Calculated properties

We ran DFT (LDA) on tetragonal (P42/nmc) ZrO2 with Gd on 12.5% of the cation sites, Si on 6.25% of the cation sites and compensating vacancies on 3.12% of the O sites (stress-free, one quasi-random Zr26Gd4Si2O62 cell) (remark: the same calculation in r2SCAN+rVV10 missed its lab check; the polar phase is strongly distorted; the tetragonal cell is distorted, and is tetragonal only on average) and found that its energy above the polar orthorhombic phase (Pca2_1) is -75.3 meV per formula unit.
We ran DFT (LDA) on gadolinium and niobium co-doped ZrO₂, monoclinic P21/c polymorph, 6.25% and 6.25% of cation sites respectively (zero stress, one Zr₂₈Gd₂Nb₂O₆₄ special quasirandom structure (SQS)) (remark: not checked against measurements) and found that its energy above the polar orthorhombic phase (Pca2_1) is -30.7 meV per formula unit.